{"compound": "amorphous InGaZnO4 of low density (5.24 g/cm³)", "system": "Ga atom (bonded to 5 O; 3.73 Å from the defect) at interstitial H (charge +1; as a hydroxyl; nearest metals Ga at 2.4 Å, Ga at 2.5 Å, Ga at 2.5 Å, Ga at 2.6 Å and Zn at 2.8 Å)", "method": "r²SCAN", "remark": "such values missed their lab check; a learned potential made the glass", "quadrupole coupling C_Q of ⁷¹Ga [MHz]": -21.0, "field-gradient asymmetry η": 0.48}